* intermetallic CrAl (space group Fd-3m), Fe_Cr defect, 1-in-16 replacement: r2SCAN a-axis lattice constant 6.058 angstrom, average of the 8 shortest interatomic distances from the doping site 2.598 angstrom, relative change in mean atomic volume 1.061 %
* intermetallic Ti2NbAl9 (space group I4/mmm), vanadium atom occupying a Ti lattice site, 1-in-8 replacement: r2SCAN a-axis lattice constant 3.817 angstrom, c 25.67 angstrom, average of the 12 shortest interatomic distances from the doping site 2.784 angstrom, relative change in mean atomic volume -0.643 %
* Al6N5As (space group R3), Ga_Al defect (site 2 of 4), 1-in-12 replacement: PBEsol a-axis lattice constant 5.647 angstrom, c 15.74 angstrom, average of the 3 shortest interatomic distances from the doping site 1.962 angstrom, relative change in mean atomic volume 0.591 %
* intermetallic LaPt4Al3 (space group R-3m), Sn_Al defect (8-fold site), 1-in-21 replacement: r2SCAN a-axis lattice constant 4.283 angstrom, c 27.02 angstrom, average of the 8 shortest interatomic distances from the doping site 2.660 angstrom, relative change in mean atomic volume 0.979 %